Simulation summary

We ran rev-vdW-DF2//r²SCAN+rVV10 on initially clean, siloxane-terminated α-quartz SiO2(0001) with 0.7 O/nm² replaced by F (2 F per O) (simulation cell with a 1.44 nm² cross-section parallel to the surface) and found that its shift of the vacuum level from the unmodified surface (against the potential deep in the slab) is 0.05 eV. When hydroxylated α-Al2O3(0001) (15.3 nm⁻² bridging OH) with 5.8 nm⁻² adsorbed HF (simulation cell with a 1.37 nm² cross-section parallel to the surface) is calculated with r²SCAN+rVV10 (remark: a rebuilt layer, which a real surface needn't reach), the shift of the vacuum level from the unmodified surface (against the potential deep in the slab) is 1.42 eV. When AlN(10-10), with one NH2 on each top Al and one H on each top N, after replacing 4.3 NH2 per nm² by Cl (simulation cell with a 0.93 nm² cross-section parallel to the surface) is calculated with RPBE//r²SCAN+rVV10, the shift of the vacuum level from the unmodified surface (against the potential deep in the slab) is 0.61 eV. When initially bare Si0.5Ge0.5(100), with buckled dimers (p(2×2)), after adsorbing 6.5 Br per nm² (simulation cell with a 1.23 nm² cross-section parallel to the surface) is calculated with RPBE//r²SCAN+rVV10 (remark: one random arrangement of the alloy; r2SCAN+rVV10 missed its lab check on level shifts), the shift of the vacuum level from the unmodified surface (against the potential deep in the slab) is 0.77 eV.